DFT results

Crystal	Symmetry	Method	Remark	Electron effective mass m* [m0]
H5InK2	P4/mmm, no. 123	LDA (VWN)	-	0.39
AuBr2Cl4Fr2Sc	I4/mmm, no. 139	r2SCAN+SOC	-	0.53
K2PbSnCl6	R3	DFT (LDA)	-	1.22
BiS4Sb3Te2	Cm, no. 8	GAM	-	0.37
AgCl7CsRb	I-4m2, no. 119	DFT (LDA)	-	0.43
Br5I3Mg2V2	Cm, no. 8	r2SCAN+D3(BJ)-ATM	not the ground state; doubtful	1.52
CsKAuP	P21/m	optB88-vdW	doubtful	0.37
AlGaPbSe4	P4/nbm, no. 125	DFT-PBEsol	-	0.14
HgPb3STe3	R3m, no. 160	HISS	-	0.44
Pb3Se2Sn2Te3	Imm2, no. 44	DFT-r2SCAN	-	0.13
Ag2CaSe2	P-3m1, no. 164	DFT-PBEsol	-	0.08
HgMgTe4Zn2	R3m, no. 160	DFT-r2SCAN	-	0.09